Calculations on an O atom (bonded to 1 In, 1 Ga and 1 Zn; to 1 In, 1 Ga and 2 Zn without the defect; 3.47 Å from the defect) at an O vacancy holding one H (charge +1; as H on metal; the missing O was bonded to 1 In and 2 Zn; nearest metals Zn at 1.8 Å, In at 2.2 Å, Zn at 2.3 Å, In at 2.8 Å and Ga at 3.1 Å) in melt-quenched amorphous InGaZnO4 (quench rate 270 K/ps) with LAK on r²SCAN geometries (remark: such values missed their lab check; a learned potential made the glass; includes a lasting rearrangement of the glass) yield a C_Q (e²qQ/h) of ¹⁷O of 3.56 MHz. Calculations on an O atom (bonded to 3 In; 3.40 Å from the defect) at interstitial H (charge -1; as a hydroxyl; nearest metals Ga at 2.5 Å, Ga at 2.6 Å, In at 2.7 Å, In at 2.7 Å and In at 2.8 Å) in amorphous In-Ga-Zn-O (In:Ga:Zn = 2:1:1) with LAK on r²SCAN geometries (remark: such values missed their lab check; a learned potential made the glass; metals trap two of the electrons, and in HSE06 such forms are almost never as stable as charge +1; includes a lasting rearrangement of the glass; the sign means little, as η is near 1) yield a C_Q (e²qQ/h) of ¹⁷O of -2.98 MHz. Calculations on an O atom (bonded to 3 In and 1 Ga at 1.88 to 2.47 Å) in a-InGaO (In:Ga = 1:1) (quenched sample no. 3, free of defects) with LAK on r²SCAN geometries (remark: such values missed their lab check; a learned potential made the glass) yield a C_Q (e²qQ/h) of ¹⁷O of 3.76 MHz. Calculations on an O atom (bonded to 2 In and 2 Ga at 1.92 to 2.42 Å) in amorphous In-Ga-Zn-O (In:Ga:Zn = 1:2:1) (quenched sample no. 4, free of defects) with r2SCAN (remark: such values missed their lab check; a learned potential made the glass) yield a C_Q (e²qQ/h) of ¹⁷O of -2.76 MHz and a quadrupolar asymmetry parameter η_Q of 0.38. With HSE06 on r²SCAN geometries, we obtain for an O atom (bonded to 1 Ga and 2 Zn at 1.82 to 1.92 Å) in amorphous In-Ga-Zn-O (In:Ga:Zn = 4:2:3) (quenched sample no. 3, free of defects) (remark: such values missed their lab check; a learned potential made the glass; the sign means little, as η is near 1) a C_Q (e²qQ/h) of ¹⁷O of -4.82 MHz. With LAK on r²SCAN geometries, we obtain for an O atom (bonded to 4 In at 2.11 to 2.30 Å) (the higher in coupling of 2 such) in In2O3 in the amorphous state (quenched sample no. 3, free of defects) (remark: such values missed their lab check; a learned potential made the glass) a C_Q (e²qQ/h) of ¹⁷O of 2.08 MHz. Calculations on an O atom (bonded to 3 Ga and 1 Zn; to 2 Ga and 1 Zn without the defect; 1.85 Å from the defect) at an O vacancy (charge +2; the missing O was bonded to 3 Ga; nearest metals Ga at 1.9 Å, Ga at 1.9 Å, Ga at 2.4 Å, Zn at 2.7 Å and Zn at 3.1 Å) in amorphous In-Ga-Zn-O (In:Ga:Zn = 1:3:2) with r2SCAN (remark: such values missed their lab check; a learned potential made the glass) yield a C_Q (e²qQ/h) of ¹⁷O of -3.12 MHz and a quadrupolar asymmetry parameter η_Q of 0.59. With LAK on r²SCAN geometries, we obtain for an O atom (bonded to 2 In and 2 Zn; 2.64 Å from the defect) at an O vacancy (charge +2; the missing O was bonded to 1 In and 4 Zn; nearest metals Zn at 2.0 Å, Zn at 2.0 Å, In at 2.3 Å, Zn at 2.8 Å and Zn at 2.9 Å) in amorphous In-Zn oxide (In:Zn = 1:3) (remark: such values missed their lab check; a learned potential made the glass; the sign means little, as η is near 1) a C_Q (e²qQ/h) of ¹⁷O of 2.70 MHz. Calculations on an O atom (bonded to 1 In and 2 Zn; 3.68 Å from the defect) at interstitial H (charge +1; as a hydroxyl; nearest metals Zn at 2.5 Å, In at 2.6 Å, In at 2.7 Å, In at 3.1 Å and Ga at 3.2 Å) in amorphous In-Ga-Zn-O (In:Ga:Zn = 5:1:6) with r2SCAN (remark: such values missed their lab check; a learned potential made the glass) yield a C_Q (e²qQ/h) of ¹⁷O of 4.74 MHz and a quadrupolar asymmetry parameter η_Q of 0.12. With HSE06 on r²SCAN geometries, we obtain for an O atom (bonded to 3 In; to 4 In without the defect; 1.92 Å from the defect) at interstitial H (charge -1; as a hydroxyl; nearest metals In at 2.6 Å, In at 2.6 Å, In at 2.6 Å, In at 2.8 Å and In at 3.1 Å) in amorphous In-Ga oxide (In:Ga = 3:1) (remark: such values missed their lab check; a learned potential made the glass; it may ionize in a larger cell; metals trap two of the electrons, and in HSE06 such forms are almost never as stable as charge +1; includes a lasting rearrangement of the glass; the sign means little, as η is near 1) a C_Q (e²qQ/h) of ¹⁷O of -3.47 MHz. Calculations on an O atom (bonded to 2 In, 1 Ga and 1 Zn at 1.86 to 2.29 Å) in amorphous In-Ga-Zn oxide (In:Ga:Zn = 3:1:1) (defect-free, quenched sample 1) with r2SCAN (remark: such values missed their lab check; a learned potential made the glass; the sign means little, as η is near 1) yield a C_Q (e²qQ/h) of ¹⁷O of -3.08 MHz and a quadrupolar asymmetry parameter η_Q of 0.94. Calculations on an O atom (bonded to 4 Zn; 3.76 Å from the defect) at interstitial H (charge -1; as a hydroxyl; nearest metals Zn at 2.5 Å, In at 2.6 Å, In at 2.7 Å, Zn at 2.8 Å and In at 2.8 Å) in a-InZnO (In:Zn = 1:1) with LAK on r²SCAN geometries (remark: such values missed their lab check; a learned potential made the glass; it may ionize in a larger cell; metals trap two of the electrons, and in HSE06 such forms are almost never as stable as charge +1; includes a lasting rearrangement of the glass) yield a C_Q (e²qQ/h) of ¹⁷O of -0.77 MHz. Calculations on an O atom (bonded to 2 In, 1 Ga and 1 Zn at 1.96 to 2.25 Å) in amorphous In-Ga-Zn-O (In:Ga:Zn = 2:2:1) (quenched sample no. 3, free of defects) with LAK on r²SCAN geometries (remark: such values missed their lab check; a learned potential made the glass) yield a C_Q (e²qQ/h) of ¹⁷O of 3.35 MHz. With LAK on r²SCAN geometries, we obtain for an O atom (bonded to 2 Ga and 1 Zn; 3.27 Å from the defect) at an O vacancy (charge +2; the missing O was bonded to 2 Ga and 1 Zn; nearest metals Ga at 1.7 Å, Zn at 1.9 Å, Ga at 1.9 Å, Zn at 3.3 Å and In at 3.3 Å) in amorphous In-Ga-Zn-O (In:Ga:Zn = 1:1:2) (remark: such values missed their lab check; a learned potential made the glass; the structure isn't a minimum in HSE06; includes a lasting rearrangement of the glass) a C_Q (e²qQ/h) of ¹⁷O of 5.27 MHz. With r2SCAN, we obtain for an O atom (bonded to 3 In and 1 Zn; 3.02 Å from the defect) at an O vacancy (charge 0; the missing O was bonded to 1 In and 2 Ga; nearest metals Ga at 1.2 Å, In at 1.9 Å, Ga at 2.1 Å, Ga at 3.3 Å and Zn at 3.4 Å) in amorphous In-Ga-Zn-O (In:Ga:Zn = 2:1:2) (remark: such values missed their lab check; a learned potential made the glass; it may ionize in a larger cell) a C_Q (e²qQ/h) of ¹⁷O of 1.78 MHz and a quadrupolar asymmetry parameter η_Q of 0.63. Calculations on an O atom (bonded to 1 Ga and 3 Zn; 3.25 Å from the defect) at an O vacancy (charge 0; the missing O was bonded to 2 Ga and 1 Zn; nearest metals Ga at 1.6 Å, Ga at 1.6 Å, Zn at 2.9 Å, Zn at 3.4 Å and Zn at 3.4 Å) in amorphous Ga-Zn oxide (Ga:Zn = 1:2) with r2SCAN (remark: such values missed their lab check; a learned potential made the glass; includes a lasting rearrangement of the glass) yield a C_Q (e²qQ/h) of ¹⁷O of 3.07 MHz and a quadrupolar asymmetry parameter η_Q of 0.40. With LAK on r²SCAN geometries, we obtain for an O atom (bonded to 3 Ga at 1.85 to 1.96 Å) in a-GaZnO (Ga:Zn = 2:1) (quenched sample no. 2, free of defects) (remark: such values missed their lab check; a learned potential made the glass) a C_Q (e²qQ/h) of ¹⁷O of 4.50 MHz. Calculations on an O atom (neighbours Zn at 1.95 Å (which has 4 O), Zn at 1.96 Å (5 O), In at 2.13 Å (5 O); 2.34 Å from the defect) at interstitial H (charge -1; as H on metal; nearest metals Zn at 1.7 Å, Zn at 1.8 Å, Zn at 2.2 Å, Zn at 2.7 Å and Zn at 2.9 Å) in amorphous In-Ga-Zn-O (In:Ga:Zn = 1:1:4) with r2SCAN (remark: such values missed their lab check; a learned potential made the glass; usually not the lowest form at this charge) yield a C_Q (e²qQ/h) of ¹⁷O of 2.49 MHz and a quadrupolar asymmetry parameter η_Q of 0.44. Calculations on an O atom (bonded to 4 In; 3.46 Å from the defect) at interstitial H (charge +1; as a hydroxyl; nearest metals Zn at 2.4 Å, In at 2.6 Å, Ga at 2.6 Å, In at 2.8 Å and In at 3.1 Å) in amorphous In-Ga-Zn-O (In:Ga:Zn = 5:1:3) with LAK on r²SCAN geometries (remark: such values missed their lab check; a learned potential made the glass) yield a C_Q (e²qQ/h) of ¹⁷O of 2.34 MHz. With LAK on r²SCAN geometries, we obtain for an O atom (bonded to 1 In, 1 Ga and 2 Zn; 3.80 Å from the defect) at interstitial H (charge -1; as a hydroxyl; nearest metals Zn at 2.4 Å, Zn at 2.5 Å, In at 2.6 Å, In at 2.6 Å and In at 2.7 Å) in amorphous In-Ga-Zn-O (In:Ga:Zn = 2:1:3) (remark: such values missed their lab check; a learned potential made the glass; metals trap two of the electrons, and in HSE06 such forms are almost never as stable as charge +1; includes a lasting rearrangement of the glass; the sign means little, as η is near 1) a C_Q (e²qQ/h) of ¹⁷O of -1.95 MHz. With r2SCAN, we obtain for an O atom (bonded to 2 In and 1 Ga; 3.13 Å from the defect) at an O vacancy holding one H (charge +1; as H on metal; the missing O was bonded to 1 In and 3 Zn; nearest metals Zn at 2.0 Å, In at 2.1 Å, Zn at 2.4 Å, Zn at 2.5 Å and Zn at 3.4 Å) in amorphous In-Ga-Zn-O (In:Ga:Zn = 3:1:2) (remark: such values missed their lab check; a learned potential made the glass) a C_Q (e²qQ/h) of ¹⁷O of 5.37 MHz and a quadrupolar asymmetry parameter η_Q of 0.60. With HSE06 on r²SCAN geometries, we obtain for an O atom (bonded to 3 Ga; 3.16 Å from the defect) at an O vacancy holding two H (charge +2; as one H on metal and a hydroxyl; the missing O was bonded to 4 Ga; nearest metals Ga at 1.8 Å, Ga at 2.1 Å, Ga at 2.2 Å, Ga at 2.4 Å and Ga at 3.3 Å) in amorphous Ga2O3 (remark: such values missed their lab check; a learned potential made the glass) a C_Q (e²qQ/h) of ¹⁷O of 5.98 MHz.